Computed values

With PBEsol, we obtain for orthorhombic Mg8 O32 S7 Te1 (space group Cmm2) a density of 3.20 g/cm³ and an energy above competing phases of 34 meV/atom.

With r2SCAN, we obtain for tetragonal O3 Sr1 Ta1 (space group I4/mcm) a net magnetic moment of 0.00 μB/atom.

With r2SCAN, we obtain for Ir3Pd13Sb16 (space group P-3m1) a volume of 20.4 Å³/atom.

With r2SCAN, we obtain for tetragonal Be4 Ni5 Pd1 Zn3 (space group I4mm) a shear modulus of 81 GPa and a Young's modulus of 209 GPa.

With r2SCAN, we obtain for tetragonal Co2 Nb2 Sn1 (space group P4/mbm) a density of 9.09 g/cm³, an energy above competing phases of 145 meV/atom, a cohesive energy of 5.20 eV/atom and a states at Fermi level of 0.46 per eV per atom.

Calculations on tetragonal Cr1 Nb1 O4 (space group P-42_1m) with r2SCAN yield a formation energy of -2.71 eV/atom.

With r²SCAN+rVV10, we obtain for monoclinic K13 S40 Sc24 (space group Cm) a volume of 21.7 Å³/atom.

With a learned potential, on a structure that the potential relaxed and DFT didn't, we obtain for orthorhombic Co1 Si1 V10 (space group Pmmm) a volume by a learned potential, on a structure that it relaxed and DFT didn't of 13.08 Å³ per atom, a formation energy by a learned potential, on a structure that it relaxed and DFT didn't of -0.135 eV per atom and an energy above rivals by a learned potential, on a structure that it relaxed and DFT didn't of 66 meV per atom.

Calculations on hexagonal As2 Ca6 Ga2 Se5 (space group P6_3/mmc) with r²SCAN+rVV10 yield a calculated least direct gap of 1.05 eV.

With r²SCAN+rVV10, we obtain for the trigonal S1 Se1 W1 (0001) surface (space group P-3m1) (remark: about 0.7 eV more on a face of like energy) a semilocal ionisation energy of 4.13 eV and a semilocal electron affinity of 3.53 eV.

With r2SCAN, we obtain for orthorhombic Fe1 Mn2 N3 (space group Cmcm) a largest atomic moment of 3.15 μB, a magnetisation of 0.00 T, a size of the spin polarisation at Fermi level of 0.00 % and a lead of parallel spins over the best other order of -243.9 meV per magnetic atom.

Calculations on the (0001) surface of Ti3Hg4B4 (space group P-3m1) with r²SCAN+rVV10 yield a work function of 4.60 eV.

Calculations on the tetragonal As1 F1 Rh1 Sr1 (101) surface (space group P4/nmm) with RPBE yield an adsorption energy of C by RPBE of 3.27 eV, an adsorption energy of CH3 by RPBE of 0.73 eV and an adsorption energy of C less that of CH3 by RPBE of 2.54 eV.

Calculations on CuAu-type NaBi with r2SCAN yield a formation energy of -0.39 eV/atom. When NaBi (P4/mmm) is measured, the formation enthalpy is -15.6 kcal/mol (298 K).

Calculations on rhombohedral Hf3 N5 Nb1 Rb1 (space group R3m) with r2SCAN yield a density of 10.04 g/cm³, an energy above competing phases of 102 meV/atom, a cohesive energy of 6.50 eV/atom and a states at Fermi level of 0.31 per eV per atom.

With r2SCAN, we obtain for Zr6Hg6C5 (space group P-3m1) a volume of 17.6 Å³/atom.